First-principles data

compound	space group	theory	result
Sc2P	Pnma	r²SCAN	Sc 3d PDOS at E_F (states/eV/Sc atom) 0.86; P 3p PDOS at E_F (states/eV/P atom) 0.075
B2 C1 Fe2 La2	No. 12	r²SCAN	mean net atomic charge of La from Bader analysis 1.50 e; mean net atomic charge of Fe from Bader analysis 0.13 e; mean net atomic charge of B from Bader analysis -0.93 e; mean net atomic charge of C from Bader analysis -1.41 e
BaY2Pt9	R-3m	r²SCAN	DOS at the Fermi level 0.69 per eV per atom
Cu1 La2 Ni4 P3	No. 115	r²SCAN	per-atom electron population of the occupied La(5d) states 2.4; per-atom electron population of the occupied La(4f) states 0.2; occupied La 4f band center relative to the Fermi level -2.20 eV; per-atom electron population of the occupied Ni(3d) states 8.9; occupied Ni 3d band center relative to the Fermi level -2.04 eV; per-atom electron population of the occupied Cu(3d) states 9.7
Y3PdPt2	Cmmm	r²SCAN	DOS at the Fermi level 0.53 per eV per atom
Mn1 Rh9 Ta2	No. 123	r²SCAN	magnitude of the Mn spin magnetic moment with spin-orbit coupling 3.82 μB; spin contribution to the total magnetic moment with SOC 3.33 μB per formula unit
In1 Mn1 Se3 Ti1	No. 11	r²SCAN	average Bader volume of Mn 12.9 Å³; average Bader volume of In 27.1 Å³; average Bader volume of Ti 11.0 Å³; average Bader volume of Se 29.8 Å³
Ir3 Ni1 Sb4 Sr2	No. 115	r²SCAN	unscreened plasma energy of the conduction electrons 3.90 eV; minimum principal-axis bare plasma energy ħω_p,min 2.50 eV; first (lowest) plasmon energy 15.48 eV; plasmonic figure of merit −ε′/ε″ at 633 nm 0.30; solar energy absorption of an opaque layer 43 %; light transmittance τ_v of a 10 nm layer 41 %